First-principles data

r2SCAN meta-GGA run on amorphous Ga2O3, Ga atom (neighbours O at 1.78, 1.85, 1.89, 1.91 and 2.32 Å; nearest metal Ga at 2.92 Å; 4.92 Å from the defect) at an O vacancy (charge +1; the missing O was bonded to 3 Ga; nearest metals Ga at 1.9 Å, Ga at 2.4 Å, Ga at 3.0 Å, Ga at 3.2 Å and Ga at 3.7 Å) (remark: not checked against measurements; a learned potential made the glass; this method's Ga and In couplings were 30 to 70% too small in two measured radicals; the isotropic part lacks core polarization; this form is never the stable one in HSE06) finished: isotropic component of the ⁶⁹Ga hyperfine coupling tensor = 25.4 MHz, smallest-magnitude principal value of the ⁶⁹Ga hyperfine tensor = 24.2 MHz, gallium-69 principal hyperfine parameter A of intermediate magnitude = 24.9 MHz, largest-magnitude ⁶⁹Ga A-tensor principal component = 27.1 MHz
r2SCAN meta-GGA run on InGaZnO₄ in a low-density amorphous state at 4.75 g/cm³, Ga atom (neighbours O at 1.81, 1.84 and 1.85 Å; H at 1.82 Å; nearest metal Zn at 3.17 Å; 1.82 Å from the defect) with the most spin in its sphere at an O vacancy holding two H (charge +1; as H2; the missing O was bonded to 2 In, 1 Ga and 1 Zn; nearest metals Zn at 2.2 Å, Ga at 2.3 Å, In at 2.6 Å, In at 2.6 Å and Ga at 3.2 Å) (remark: not checked against measurements; a learned potential made the glass; this method's Ga and In couplings were 30 to 70% too small in two measured radicals; the isotropic part lacks core polarization; this form is never the stable one in HSE06) finished: isotropic component of the ⁶⁹Ga hyperfine coupling tensor = 1449 MHz, smallest-magnitude principal value of the ⁶⁹Ga hyperfine tensor = 1380 MHz, gallium-69 principal hyperfine parameter A of intermediate magnitude = 1383 MHz, largest-magnitude ⁶⁹Ga A-tensor principal component = 1586 MHz
LAK on r²SCAN geometries run on amorphous ternary oxide containing indium and gallium in a mole ratio of 1 to 5, Ga atom (neighbours O at 1.90, 1.90, 1.97, 1.99 and 2.02 Å; nearest metal Ga at 2.88 Å; 5.86 Å from the defect) at an O vacancy holding one H (charge 0; as H on metal; the missing O was bonded to 3 Ga; nearest metals Ga at 1.7 Å, Ga at 1.9 Å, Ga at 2.2 Å, In at 3.1 Å and Ga at 3.4 Å) (remark: not checked against measurements; a learned potential made the glass; the isotropic part lacks core polarization; this form is never the stable one in HSE06) finished: isotropic component of the ⁶⁹Ga hyperfine coupling tensor = 158 MHz, smallest-magnitude principal value of the ⁶⁹Ga hyperfine tensor = 152 MHz, gallium-69 principal hyperfine parameter A of intermediate magnitude = 152 MHz, largest-magnitude ⁶⁹Ga A-tensor principal component = 168 MHz
HSE06 on r²SCAN geometries run on amorphous In-Ga-Zn-O (In:Ga:Zn = 1:2:1), Ga atom (neighbours O at 1.83, 1.85, 1.85 and 1.85 Å; nearest metal In at 2.99 Å; 2.72 Å from the defect) at interstitial H (charge 0; as H on metal; nearest metals Zn at 1.9 Å, Ga at 2.7 Å, Ga at 3.0 Å, Ga at 3.2 Å and Zn at 3.4 Å) (remark: a learned potential made the glass; the structure isn't a minimum in HSE06; this method's Ga and In couplings were 30 to 70% too small in two measured radicals; the isotropic part lacks core polarization; this form is never the stable one in HSE06) finished: isotropic component of the ⁶⁹Ga hyperfine coupling tensor = -21.0 MHz, smallest-magnitude principal value of the ⁶⁹Ga hyperfine tensor = -18.9 MHz, gallium-69 principal hyperfine parameter A of intermediate magnitude = -21.8 MHz, largest-magnitude ⁶⁹Ga A-tensor principal component = -22.4 MHz
LAK on r²SCAN geometries run on amorphous In-Ga-Zn-O (In:Ga:Zn = 1:4:1), Ga atom (neighbours O at 1.85, 1.86, 1.86 and 2.00 Å; nearest metal In at 3.15 Å; 2.04 Å from the defect) at an O vacancy (charge +1; the missing O was bonded to 3 Ga; nearest metals Ga at 1.8 Å, Ga at 2.0 Å, Ga at 2.2 Å, Zn at 2.9 Å and Ga at 2.9 Å) (remark: not checked against measurements; a learned potential made the glass; it may ionize in a larger cell; the isotropic part lacks core polarization; this form is never the stable one in HSE06) finished: isotropic component of the ⁶⁹Ga hyperfine coupling tensor = 139 MHz, smallest-magnitude principal value of the ⁶⁹Ga hyperfine tensor = 136 MHz, gallium-69 principal hyperfine parameter A of intermediate magnitude = 136 MHz, largest-magnitude ⁶⁹Ga A-tensor principal component = 144 MHz
LAK on r²SCAN geometries run on amorphous ternary oxide containing indium and gallium in a mole ratio of 1 to 2, Ga atom (neighbours O at 1.84, 1.87, 1.88 and 1.89 Å; nearest metal In at 2.95 Å; 4.27 Å from the defect) at an O vacancy (charge +1; the missing O was bonded to 1 In and 2 Ga; nearest metals Ga at 1.5 Å, Ga at 1.9 Å, In at 2.4 Å, Ga at 3.5 Å and Ga at 3.5 Å) (remark: not checked against measurements; a learned potential made the glass; the isotropic part lacks core polarization; this form is never the stable one in HSE06) finished: isotropic component of the ⁶⁹Ga hyperfine coupling tensor = 120 MHz, smallest-magnitude principal value of the ⁶⁹Ga hyperfine tensor = 115 MHz, gallium-69 principal hyperfine parameter A of intermediate magnitude = 115 MHz, largest-magnitude ⁶⁹Ga A-tensor principal component = 131 MHz
LAK on r²SCAN geometries run on amorphous In-Ga-Zn-O (In:Ga:Zn = 1:1:4), Ga atom (neighbours O at 1.84, 1.90 and 1.94 Å; nearest metal Zn at 2.76 Å; 1.66 Å from the defect) with the most spin in its sphere at an O vacancy (charge +1; the missing O was bonded to 1 Ga and 3 Zn; nearest metals Ga at 1.7 Å, Zn at 1.7 Å, Zn at 2.2 Å, Zn at 2.6 Å and Zn at 2.9 Å) (remark: not checked against measurements; a learned potential made the glass; the isotropic part lacks core polarization; this form is never the stable one in HSE06) finished: isotropic component of the ⁶⁹Ga hyperfine coupling tensor = 2506 MHz, smallest-magnitude principal value of the ⁶⁹Ga hyperfine tensor = 2423 MHz, gallium-69 principal hyperfine parameter A of intermediate magnitude = 2424 MHz, largest-magnitude ⁶⁹Ga A-tensor principal component = 2670 MHz
r2SCAN meta-GGA run on amorphous In-Ga-Zn oxide (In:Ga:Zn = 2:1:3), Ga atom (neighbours O at 1.78, 1.84 and 1.91 Å; nearest metal In at 3.01 Å; 2.72 Å from the defect) with the most spin in its sphere at an O vacancy (charge +1; the missing O was bonded to 2 In, 1 Ga and 1 Zn; nearest metals In at 2.4 Å, In at 2.4 Å, Zn at 2.5 Å, Ga at 2.7 Å and Ga at 3.2 Å) (remark: not checked against measurements; a learned potential made the glass; it may ionize in a larger cell; this method's Ga and In couplings were 30 to 70% too small in two measured radicals; the isotropic part lacks core polarization; this form is never the stable one in HSE06) finished: isotropic component of the ⁶⁹Ga hyperfine coupling tensor = 833 MHz, smallest-magnitude principal value of the ⁶⁹Ga hyperfine tensor = 787 MHz, gallium-69 principal hyperfine parameter A of intermediate magnitude = 795 MHz, largest-magnitude ⁶⁹Ga A-tensor principal component = 918 MHz
HSE06 on r²SCAN geometries run on amorphous Ga-Zn oxide (Ga:Zn = 5:1), Ga atom (neighbours O at 1.86, 1.86, 1.87 and 1.95 Å; nearest metal Ga at 3.05 Å; 4.72 Å from the defect) at an O vacancy (charge +1; the missing O was bonded to 2 Ga and 1 Zn; nearest metals Ga at 1.8 Å, Ga at 2.1 Å, Zn at 2.4 Å, Ga at 2.8 Å and Ga at 3.2 Å) (remark: not checked against measurements; a learned potential made the glass; this method's Ga and In couplings were 30 to 70% too small in two measured radicals; the isotropic part lacks core polarization; this form is never the stable one in HSE06) finished: isotropic component of the ⁶⁹Ga hyperfine coupling tensor = 187 MHz, smallest-magnitude principal value of the ⁶⁹Ga hyperfine tensor = 182 MHz, gallium-69 principal hyperfine parameter A of intermediate magnitude = 183 MHz, largest-magnitude ⁶⁹Ga A-tensor principal component = 195 MHz
LAK on r²SCAN geometries run on amorphous ternary oxide containing gallium and zinc in a mole ratio of 1 to 1, Ga atom (neighbours O at 1.85, 1.90 and 1.90 Å; nearest metal Zn at 2.89 Å; 1.77 Å from the defect) with the most spin in its sphere at an O vacancy (charge +1; the missing O was bonded to 2 Ga and 2 Zn; nearest metals Ga at 1.8 Å, Ga at 1.8 Å, Zn at 2.3 Å, Zn at 2.4 Å and Zn at 3.5 Å) (remark: not checked against measurements; a learned potential made the glass; the isotropic part lacks core polarization; this form is never the stable one in HSE06) finished: isotropic component of the ⁶⁹Ga hyperfine coupling tensor = 1977 MHz, smallest-magnitude principal value of the ⁶⁹Ga hyperfine tensor = 1912 MHz, gallium-69 principal hyperfine parameter A of intermediate magnitude = 1915 MHz, largest-magnitude ⁶⁹Ga A-tensor principal component = 2104 MHz
r2SCAN meta-GGA run on amorphous ternary oxide containing gallium and zinc in a mole ratio of 1 to 2, Ga atom (neighbours O at 1.79, 1.83 and 1.85 Å; nearest metal Ga at 2.88 Å; 1.65 Å from the defect) at an O vacancy (charge +1; the missing O was bonded to 3 Ga; nearest metals Ga at 1.6 Å, Ga at 1.9 Å, Ga at 2.4 Å, Zn at 3.5 Å and Zn at 3.7 Å) (remark: not checked against measurements; a learned potential made the glass; this method's Ga and In couplings were 30 to 70% too small in two measured radicals; the isotropic part lacks core polarization; this form is never the stable one in HSE06) finished: isotropic component of the ⁶⁹Ga hyperfine coupling tensor = 887 MHz, smallest-magnitude principal value of the ⁶⁹Ga hyperfine tensor = 832 MHz, gallium-69 principal hyperfine parameter A of intermediate magnitude = 836 MHz, largest-magnitude ⁶⁹Ga A-tensor principal component = 994 MHz
HSE06 on r²SCAN geometries run on amorphous In-Ga-Zn-O (In:Ga:Zn = 1:3:2), Ga atom (neighbours O at 1.80, 1.85, 1.85 and 1.88 Å; nearest metal In at 3.03 Å; 2.51 Å from the defect) at interstitial H (charge 0; as H on metal; nearest metals Zn at 1.6 Å, Ga at 2.5 Å, Zn at 2.8 Å, Ga at 3.0 Å and In at 3.2 Å) (remark: a learned potential made the glass; the structure isn't a minimum in HSE06; this method's Ga and In couplings were 30 to 70% too small in two measured radicals; the isotropic part lacks core polarization; this form is never the stable one in HSE06) finished: isotropic component of the ⁶⁹Ga hyperfine coupling tensor = -20.1 MHz, smallest-magnitude principal value of the ⁶⁹Ga hyperfine tensor = -19.5 MHz, gallium-69 principal hyperfine parameter A of intermediate magnitude = -20.4 MHz, largest-magnitude ⁶⁹Ga A-tensor principal component = -20.5 MHz
LAK on r²SCAN geometries run on amorphous ternary oxide containing gallium and zinc in a mole ratio of 2 to 1, Ga atom (neighbours O at 1.80, 1.82, 1.88 and 1.89 Å; nearest metal Ga at 2.98 Å; 4.26 Å from the defect) at an O vacancy (charge +1; the missing O was bonded to 3 Ga; nearest metals Ga at 1.6 Å, Ga at 1.9 Å, Ga at 2.2 Å, Zn at 3.4 Å and Ga at 3.5 Å) (remark: not checked against measurements; a learned potential made the glass; the isotropic part lacks core polarization; this form is never the stable one in HSE06) finished: isotropic component of the ⁶⁹Ga hyperfine coupling tensor = 19.4 MHz, smallest-magnitude principal value of the ⁶⁹Ga hyperfine tensor = 17.4 MHz, gallium-69 principal hyperfine parameter A of intermediate magnitude = 17.9 MHz, largest-magnitude ⁶⁹Ga A-tensor principal component = 22.8 MHz
LAK on r²SCAN geometries run on amorphous ternary oxide containing gallium and zinc in a mole ratio of 1 to 5, Ga atom (neighbours O at 1.85, 1.86 and 1.92 Å; nearest metal Ga at 3.12 Å; 1.73 Å from the defect) with the most spin in its sphere at an O vacancy (charge +1; the missing O was bonded to 1 Ga and 2 Zn; nearest metals Ga at 1.7 Å, Zn at 1.9 Å, Zn at 2.3 Å, Zn at 3.3 Å and Zn at 3.6 Å) (remark: not checked against measurements; a learned potential made the glass; the structure isn't a minimum in HSE06; the isotropic part lacks core polarization; this form is never the stable one in HSE06) finished: isotropic component of the ⁶⁹Ga hyperfine coupling tensor = 1770 MHz, smallest-magnitude principal value of the ⁶⁹Ga hyperfine tensor = 1699 MHz, gallium-69 principal hyperfine parameter A of intermediate magnitude = 1700 MHz, largest-magnitude ⁶⁹Ga A-tensor principal component = 1912 MHz